DFT results

Within DFT (r2SCAN), Ta2Mo (space group Cmcm) is found to have a Ta 5d partial density of states at the Fermi level per eV per Ta atom of 0.66 and a Mo 4d partial density of states at the Fermi level per eV per Mo atom of 0.58.